With DFT (PBEsol), we obtain for Fe substituting for Ni in La2NiPtO6 (C2/m) (1 in 4) (remark: not the ground state) a net spin magnetisation per cell of 10 Bohr magnetons and a maximum spin magnetic moment on a single atom of 3.470 Bohr magnetons.